Simulation summary

Task: estimate the HSE06 result for interstitial H in cubic Sc2O3 (Ia-3) (remark: a lower state may be missing; the host's gap may be too narrow).
Answer: E(+/−) - E_VBM 3.80 eV and E_CBM - E(+/−) 1.91 eV

Task: estimate the HSE06 result for B on Si's site next to a vacancy of O in HfSiO4 (I41/amd) (in its lowest form at each charge) (remark: not checked against measurements).
Answer: E(+/0) - E_VBM 4.90 eV, pressure derivative of the (+1/0) level position above the valence-band maximum -2 meV/GPa and pressure coefficient of the energy separation from the (+1/0) level up to the CBM 27 meV/GPa

Q: What does G0W0 from r2SCAN + r2SCAN relaxation energies give for interstitial C in HfZrO4 (P21) (an ordered alloy) (remark: a lower state may be missing; the host's gap may be too narrow; not converged with the cell's size; not checked against measurements)?
A: The E(−/2−) - E_VBM is 3.94 eV.

Q: What does DD-RSH-CAM give for W on Sn's site in alpha-SnO (P4/nmm) (remark: an unsure finite-size correction; spin-orbit coupling matters here, and is left out; less sure for a partly filled d or f shell; the host's gap may be too wide; this method missed its lab check)?
A: The E(2+/+) - E_VBM is 0.38 eV and the E_CBM - E(2+/+) is 0.12 eV.